Calculations on monoclinic BaSi3P2S4 in P2_1 with r2SCAN+rVV10 yield a crystallographic density Dx of 3.01 g/cm^3 and a cohesive energy (E_coh) of 4.53 eV atom⁻¹.
Calculations on cubic NaFeAlH6 in F-43m with DFT (PBE) yield a crystallographic density Dx of 2.41 g/cm^3, a decomposition energy ΔEd (compound minus competing phases) of 181 meV per atom, a cohesive energy (E_coh) of 2.50 eV atom⁻¹ and a density of states at the Fermi level of 0.21 per eV per atom.